First-principles data

Formula; Symmetry; Case; Functional; Remark; Result; experiment
Ti2SnN (titanium tin nitride); R-3m, no. 166; -; PBEsol; -; computed band gap 0.00 eV; -
TaNbCo2Si2 (tantalum niobium cobalt silicide); P-4m2, no. 115; -; MACE-MPA-0 (machine-learned potential); -; bulk modulus 199 GPa; -
CsK2InCl6 (cesium potassium indium chloride); R3, no. 146; -; HSE06+BSE; -; "binding energy of the lowest direct exciton 1.993 eV; energy of the lowest bright exciton 3.776 eV; refractive index at 589 nm with excitons 1.728"; -
Sn2GeSiO8; C2/m; -; BEEF-vdW; -; hole mass (harmonic mean over directions) 1.514 m_e; -
AuAg3; P63/mmc; -; r²SCAN; -; formation energy -0.05 eV per atom; -
antiperovskite Sc3InN; Pm-3m; -3% uniaxial strain along [111]; HSE06; without LO-TO splitting; highest zone-center phonon 496 cm⁻¹; -
Mo2Al2C (molybdenum aluminum carbide); P63/mmc, no. 194; -; PBEsol; -; bulk modulus 154 GPa; -
InGa2AlO6 (indium gallium aluminum oxide); R-3, no. 148; -; HSE06+BSE; -; refractive index at 589 nm with excitons 1.985; -
SrCa2Zn intermetallic; P4/mmm, no. 123; -; HSE06; -; "elastic constant C13 13.05 GPa; elastic constant C33 31.64 GPa; elastic constant C44 11.99 GPa; Poisson's ratio (Hill average) 0.249; longitudinal speed of sound in a polycrystal 3.666 km/s; transverse speed of sound in a polycrystal 2.119 km/s"; -
ScHfN; P-6m2; -; TPSS; doubtful: it includes the strain energy of another functional's geometry; formation energy -1.29 eV per atom; -
W2AlGaS8 (tungsten aluminum gallium sulfide); Cm, no. 8; +2.25% shear deformation between [010] and [100]; PBEsol; -; lowest optical phonon at the zone centre (negative if imaginary) 87.49 cm⁻¹; -
magnesium orthostannate; Imma, no. 74; -; PBEsol; without LO-TO splitting; highest zone-center phonon 711 cm⁻¹; -
MgNbCu4; F-43m; -; PET-OMat-S (machine-learned potential); -; volume 14.0 Å³ per atom; -
rock-salt yttrium nitride; Fm-3m, no. 225; +1.5% biaxial strain parallel to (001); WC; -; "energy relative to the unstrained cell 7.451 meV/atom; mean in-plane stress, positive in tension 5.333 GPa"; -
Ga4BAs5; I-4m2; +1% uniaxial strain along [100]; r²SCAN; -; volume 20.9 Å³ per atom; -
parascandolaite (potassium magnesium fluoride); -; -; HSE06; -; computed band gap 9.46 eV; -
KAg2YCl6 (potassium silver yttrium chloride); R-3, no. 148; -; MS2; doubtful: it includes the strain energy of another functional's geometry; formation energy -1.55 eV per atom; -
Sn2Se3S; Fmm2; -; PBEsol; -; volume 24.0 Å³ per atom; -
Ta2W3N5 (tantalum tungsten nitride); P-6m2, no. 187; -; PET-OMat-S (machine-learned potential); -; bulk modulus 339 GPa; -
Ag2HgSnS2TeSe; P1, no. 1; -; PBEsol; -; "shear modulus (Hill average) 13.94 GPa; Young's modulus (Hill average) 38.24 GPa; highest zone-centre vibration of the computed cell 314.3 cm⁻¹; energy of mixing from Ag2HgSnS2Se2 and Ag2HgSnS2Te2 in the C2 structure 2.498 meV/atom; Poisson's ratio (Hill average) 0.372; longitudinal speed of sound in a polycrystal 3.299 km/s"; -
FeRu3Pt4 intermetallic; I4/mmm, no. 139; -; r²SCAN; "not the ground state; doubtful"; bulk modulus 263 GPa; -
Li2In2TeSe3; C2, no. 5; -; MACE-MPA-0 (machine-learned potential); -; lowest optical phonon at the zone centre (negative if imaginary) 55.65 cm⁻¹; -
HfTi2GeO8; Cmmm, no. 65; -; PBEsol; without LO-TO splitting; highest zone-center phonon 805 cm⁻¹; -
AgBGeO4; I-4, no. 82; -; TPSS; -; formation energy -1.54 eV per atom; -
NaAgPbSnCl6; R3, no. 146; -; HSE06; -; electron effective mass 0.91 electron masses; -
m-hafnium oxide; -; at p = 6 GPa; r²SCAN; -; "lowest optical phonon at the zone centre (negative if imaginary) 137.3 cm⁻¹; mean lattice thermal conductivity at 300 K 16.19 W/(m K); mean lattice thermal conductivity at 300 K with a single isotope of each element 16.27 W/(m K)"; HfO2 (monoclinic, P21/c) at ambient pressure: thermal conductivity = 1.14 W/(m K)
Hf4SnC2As; P-6m2, no. 187; -; LDA; -; computed band gap 0.00 eV; -
Sc7Ti; P-6m2; -; r²SCAN; -; "longitudinal speed of sound in a polycrystal 5.639 km/s; transverse speed of sound in a polycrystal 3.100 km/s; elastic Debye temperature 357.7 K"; -
Au3Cu5 intermetallic; Cmmm, no. 65; at p = 9 GPa; EAM (force field); -; lowest optical phonon at the zone centre (negative if imaginary) 58.21 cm⁻¹; -
Ba2N2Cl; C2/c, no. 15; -; PET-OMAD-S (machine-learned potential); -; volume 22.8 Å³ per atom; -
HfTi2Ag2NiAl3; Amm2, no. 38; -; HSE06; -; density of states within about 0.2 eV of the Fermi level 0.387 states/eV per atom; -
ScGeSb; P4/nmm, no. 129; -; HISS; -; density of states within about 0.2 eV of the Fermi level 0.454 states/eV per atom; -